Simulation summary

compound  space group  theory  result
trigonal Br$_{6}$GeRbSc  P312  r²SCAN+rVV10  effective mass of holes in the a–b plane 11 mₑ; hole effective mass along the c axis 17 mₑ
monoclinic AlH$_{2}$O$_{10}$P$_{3}$  P2$_{1}$/c  r²SCAN  E(VB) − E(VB−1) 0.00 eV
Sc3RhN  Cmcm  r²SCAN  V/N 16.1 Å^3/atom
LaPdPtGa  P-3m1  r²SCAN  plasma energy ħω_p 4.73 eV; square root of the mean-square Fermi velocity 6.24 ×10⁵ m/s; ρ$_{0λ}$ product 14.6 ×10⁻¹⁶ Ω m²; lowest Drude plasma frequency 3.70 eV; largest intraband plasma frequency 5.17 eV; product of resistivity and electron mean free path along the most favourable axis 12.6 ×10⁻¹⁶ Ω m²
CH7N9  P21/c  HSE06  calculated band gap 6.22 eV
tetragonal CoCrFe$_{2}$  P4/mmm  r²SCAN  average atomic basin volume of chromium from Bader analysis 10.6 Å3; average atomic basin volume of iron from Bader analysis 11.9 Å3; average atomic basin volume of cobalt from Bader analysis 12.5 Å3
tetragonal Hf$_{5}$Ru$_{4}$Ti  P4/mmm  r²SCAN  electric field gradient (EFG) V$_{zz}$ at titanium nuclei 3.99 ×10²¹ V/m²; asymmetry parameter of the electric field gradient at Ti 0.00; magnitude of e²qQ/h at the Ti site 23.8 MHz; maximum titanium nuclear quadrupole resonance (NQR) frequency 5.10 MHz
trigonal As$_{4}$Cu$_{2}$Ni$_{2}$Sr$_{3}$  P$\bar{3}$m1  r²SCAN  volume-normalised absorption cross-section of a small spherical particle in water over 400–700 nm 16 μm²/μm³; volume-normalised absorption cross-section of a small spherical particle in water over 700–1350 nm 9.4 μm²/μm³
Li2Sc2HfS6  C2/m  r²SCAN  electron mass 3° off the a-axis 0.51 mₑ; electron effective mass along b 0.54 mₑ; m$_{e}$* (3° from c*) 0.90 mₑ
orthorhombic Al$_{11}$Y$_{3}$  Immm  r²SCAN  interband imaginary permittivity ε″ at 0.5 eV 102; interband imaginary permittivity ε″ at 0.75 eV 72; interband imaginary permittivity ε″ at 1 eV 55; interband imaginary permittivity ε″ at 1.25 eV 44; interband imaginary permittivity ε″ at 1.5 eV 37; interband imaginary permittivity ε″ at 2 eV 32
Ca2MgPuO6  P21/c  HSE06  calculated band gap 2.52 eV
monoclinic Ag$_{7}$Al$_{3}$Zn$_{2}$  P2/m  r²SCAN  calculated band gap 0.00 eV